First-principles data

Mo (bcc) sigma-5 (210)[001] symmetric tilt boundary containing S, preferred segregation site, areal solute density 1/0.89 nm⁻² by r2SCAN -> shortest S-Mo distance from the solute 2.43 Å, net atomic charge of the S solute (Bader) -1.27 e, atomic volume of the S solute (Voronoi) 13.0 Å^3